Computed values

Pt(111), with a quarter layer of O in fcc hollows (2×2), surface Pt atom (bonded to 9 Pt, and to O of the adsorbate; 1.2 Å below the adsorbate-free surface's top heavy atom) beside reacted acetic acid (split into C2H3O (on O and Pt) and OH (on Pt)), coverage 0.94 per nm²; RPBE ΔSCF on r2SCAN+rVV10 geometries (remark: other products may be lower); BE(Pt 4f7/2) relative to the Fermi edge with single-line experimental calibration: 71.12 eV; Pt 4f7/2 CLS relative to the substrate component: 0.06 eV